Calculated properties

Compound, Space group, Functional, Result, expt.
TaO2F, P4/mmm, r²SCAN, ε_inf 4.18; lowest zone-centre optical mode frequency -158 cm^-1; maximum zone-center phonon frequency with LO-TO splitting 936 cm^-1, -
lanthanum chloride, Pm3̄m, r²SCAN, ε_inf 3.84, "LaCl3 (hexagonal, P63/m): electronic permittivity 3.71 (single crystal, along c, IR reststrahlen reflection fit)"